Calculated properties

vdW-DF3-opt2 run on Ba3InO4F in I4/mcm finished: cell volume per atom = 17.9 Å³/atom
r²SCAN+SOC run on B2InNb2 in Cmmm finished: cell volume per atom = 13.8 Å³/atom
r2SCAN run on rock-salt MgSe in Fm-3m, -3% uniaxial strain along [111] finished: cell volume per atom = 20.0 Å³/atom
r²SCAN+rVV10 run on γ′-AlNi3 finished: cell volume per atom = 10.9 Å³/atom